Computed values

According to DFT-LDA, Sc2InSe (R-3m) has a density of states within about 0.2 eV of the Fermi level of 0.581 states/eV per atom and a mean Fermi velocity of 3.674 10⁵ m/s.
At the optB88-vdW level, the (110) face of In₄Rh₅Mn (P4/mmm, no. 123) (6.7 Å film) shows a density of states within about 0.2 eV of the Fermi level of 0.708 states/eV per atom, a spin polarisation near the Fermi level of 15.07 % and a largest spin moment on one atom of 3.945 μB.
According to DFT-LDA, a slab model of the (112̄0) surface of diyttrium carbide (Y₂C) (about 7 Å thick, with Lu for the outermost Y) has a density of states within about 0.2 eV of the Fermi level of 0.839 states/eV per atom.
At the r2SCAN+SOC level, the (010) face of SnAuCa₄N₂ (Amm2, no. 38) (7.0 Å film) shows a density of states within about 0.2 eV of the Fermi level of 0.370 states/eV per atom.
According to HISS, the (001) surface of CoNiSi (Pnma) (14.0 Å film) has a density of states within about 0.2 eV of the Fermi level of 0.361 states/eV per atom.
According to vdW-DF2, FeCo2Ni2 (R3m) has a density of states within about 0.2 eV of the Fermi level of 1.230 states/eV per atom, a spin polarisation near the Fermi level of -60.33 % and a largest spin moment on one atom of 2.245 μB.
At the HSE12s level, the (001) surface of ZrGa2Al3 (C2/c) (11.7 Å film) shows a density of states within about 0.2 eV of the Fermi level of 0.279 states/eV per atom.
At the r2SCAN meta-GGA level, the (100) face of PdZr₂Si₂ (Immm, no. 71) (7.6 Å film) shows a density of states within about 0.2 eV of the Fermi level of 0.783 states/eV per atom.
According to rev-vdW-DF2, InAg₂Sr₂ (C2/c, no. 15) has a density of states within about 0.2 eV of the Fermi level of 0.625 states/eV per atom.
According to r2SCAN meta-GGA, AlIrLu (P6̄2m, no. 189) has a density of states within about 0.2 eV of the Fermi level of 0.559 states/eV per atom.
At the HSE06 hybrid DFT level, the (100) surface of Nb4N5 (I4/m) (10.2 Å film) shows a density of states within about 0.2 eV of the Fermi level of 0.225 states/eV per atom.
At the HSE06 hybrid DFT level, Ir3Si2 (P-3m1) shows a density of states within about 0.2 eV of the Fermi level of 0.169 states/eV per atom.
According to HSE06 hybrid DFT, the (010) surface of Ta3WMo (C2/m) (6.8 Å film) has a density of states within about 0.2 eV of the Fermi level of 0.686 states/eV per atom.
According to AM05, the (101̄0) face of Bi₂Ti₆P (P6̄2m, no. 189) (18.8 Å film) has a density of states within about 0.2 eV of the Fermi level of 0.975 states/eV per atom.
At the DFT (PBEsol) level, AlZnCu₄ (C2/m, no. 12) shows a density of states within about 0.2 eV of the Fermi level of 0.267 states/eV per atom.
According to r2SCAN+SOC, the (110) face of InIr₄Y₅ (P4/mmm, no. 123) (9.4 Å film) (remark: doubtful) has a density of states within about 0.2 eV of the Fermi level of 0.613 states/eV per atom.
At the DFT (PBEsol) level, the (110) face of Cu₃RuY₄ (P4/mmm, no. 123) (4.8 Å film) shows a density of states within about 0.2 eV of the Fermi level of 0.838 states/eV per atom.
At the DFT-LDA level, the (001) face of In₂RhMg (Cmcm, no. 63) (8.4 Å film) shows a density of states within about 0.2 eV of the Fermi level of 0.474 states/eV per atom.
According to r2SCAN+rVV10, the (101̄0) face of Mn₄NbZr (P3̄m1, no. 164) (8.3 Å film) has a density of states within about 0.2 eV of the Fermi level of 1.053 states/eV per atom, a spin polarisation near the Fermi level of -12.16 % and a largest spin moment on one atom of 4.009 μB.
At the DFT-LDA level, SnGaBiTe (R3m, no. 160) shows a density of states within about 0.2 eV of the Fermi level of 0.123 states/eV per atom, a shear modulus (Hill average) of 13.60 GPa, a Young's modulus (Hill average) of 35.70 GPa, an elastic constant C11 of 54.23 GPa, an elastic constant C12 of 22.94 GPa and an elastic constant C13 of 19.63 GPa.
According to HSE06 hybrid DFT, the (010) face of GaPdMg (Pnma, no. 62) (8.3 Å film) (remark: doubtful) has a density of states within about 0.2 eV of the Fermi level of 0.259 states/eV per atom.
According to MS-PBEl, the (110) face of In₂Ag₈Mg (C2/m, no. 12) (8.1 Å film) has a density of states within about 0.2 eV of the Fermi level of 0.306 states/eV per atom.
According to r2SCAN+rVV10, the (11-20) surface of W2MoN3 (P-6m2) (5.7 Å film) has a density of states within about 0.2 eV of the Fermi level of 0.302 states/eV per atom.
At the DFT (PBEsol) level, the (101̄0) face of AlNi₃Ta₂ (P6₃/mmc, no. 194) (4.2 Å film) shows a density of states within about 0.2 eV of the Fermi level of 1.335 states/eV per atom.
At the DFT-LDA level, the (101) face of Ru₃MoSi₂ (P4/mmm, no. 123) (11.0 Å film) shows a density of states within about 0.2 eV of the Fermi level of 0.638 states/eV per atom.
According to r2SCAN meta-GGA, NiTiGe₂ (P4/nmm, no. 129) has a density of states within about 0.2 eV of the Fermi level of 0.732 states/eV per atom.
According to MS0, the (100) surface of LaNbPO (P4/nmm) (12.0 Å film) has a density of states within about 0.2 eV of the Fermi level of 0.363 states/eV per atom.
At the optB88-vdW level, a slab model of the (0001) surface of Co₃Fe₂ (about 8 Å thick ({111} on the underlying cubic axes), with Ni for the outermost Co) shows a density of states within about 0.2 eV of the Fermi level of 0.933 states/eV per atom, a spin polarisation near the Fermi level of -71.08 % and a largest spin moment on one atom of 2.820 μB.
According to WC, a (10-11) film of Ni2AuIn4 (about 7 Å thick (on the ordered crystal's own axes), with Ag for the outermost In) has a density of states within about 0.2 eV of the Fermi level of 0.540 states/eV per atom.
At the DFT-LDA level, a (100) film of BaPdSn3 (about 10 Å thick, with Pt for the outermost Pd) (remark: doubtful) shows a density of states within about 0.2 eV of the Fermi level of 0.479 states/eV per atom.
According to r2SCAN+SOC, ZnCuY (P6̄2m, no. 189) has a density of states within about 0.2 eV of the Fermi level of 0.648 states/eV per atom.
At the r2SCAN meta-GGA level, a slab model of the (001) surface of RhMg₂Ca₈ (about 13 Å thick (on the ordered crystal's own axes), with Li for the outermost Ca) shows a density of states within about 0.2 eV of the Fermi level of 0.802 states/eV per atom.